Simulation summary

CH₂C/Ru(101̄5) was studied in rev-vdW-DF2, where its net Bader charge on the adsorbate equals -0.68 e, its work function change on adsorption (one adsorbate per 1.35 nm²) equals -0.13 eV and its highest harmonic wavenumber of the adsorbate equals 2937 cm-1. RuCpEt(CO)2 adsorbed on Mo(110), with half a layer of O in threefold hollows (2×1) (molecular adsorption, coverage 0.89 nm⁻²) was studied in r2SCAN+rVV10, where its net Bader charge on the adsorbate equals -1.05 e and its work function change on adsorption equals -1.03 eV.